Calculated properties

ordered Ge0.5Si3.5C [R3m] was studied in PBEsol+D3(BJ), where its DOS near EF (about ±0.2 eV) equals 0.090 states/eV per atom.
Within GGA-PBEsol, Ta2Si3C5 [P3m1] (uniaxial strain ∥ [0001]: -2.25%, transverse dimensions constant) is found to have a min. optical phonon freq. at Γ (imag. as negative) of 58.67 cm⁻¹.
K2NiF4-type Rb2MgF4 was studied in DD-PBE0 (remark: doubtful: the differences between the cells may be largely numerical noise or rounding), where its theoretical Eg (direct) equals 12.08 eV.
Y2HfN [Immm] was studied in r²SCAN, where its min. optical phonon freq. at Γ (imag. as negative) equals 129.4 cm⁻¹.
Within MACE-MPA-0 (machine-learned potential), BaMgYWO6 [Cm] is found to have a volume per atom of 14.0 Å³/atom.
PdNiAuIn [Pmmm] (-3% biaxial strain in the (001) plane) was studied in WC (remark: doubtful), where its average Fermi velocity equals 4.280 10⁵ m/s.
Within PET-OMAD-S (machine-learned potential), Na2PbBr4 [Cmmm] is found to have a bulk elastic modulus of 12 GPa.
Within r²SCAN, Ba2SrIn2O6 [C2/m] (remark: doubtful) is found to have an orientationally averaged effective hole mass (harmonic average) of 2.266 mₑ.
Within GGA-PBEsol, Be3Zn3S2Se4 [Cm] is found to have an orientationally averaged effective hole mass (harmonic average) of 0.448 mₑ, a polycrystalline shear modulus in the Voigt-Reuss-Hill approximation of 39.13 GPa, an isotropic Young's modulus in the Voigt–Reuss–Hill (VRH) scheme of 99.99 GPa, a Poisson's ratio (Hill) of 0.278 and a polycrystalline longitudinal elastic wave velocity vl of 5.310 km s⁻¹.
Na2AgInSe2 [P-6m2] was studied in LDA (remark: without LO-TO splitting), where its maximum zone-center phonon frequency (no LO-TO splitting) equals 207 cm⁻¹.
Within r²SCAN, NbMoNi4Si6 [Pm] is found to have a DOS near EF (about ±0.4 eV) of 0.380 states/eV per atom and a maximum zone-centre vibrational frequency of the computational cell of 391.2 cm⁻¹.
Within GGA-PBEsol, Ti4AgC2Sb [P-6m2] is found to have a formation enthalpy of -0.64 eV atom⁻¹.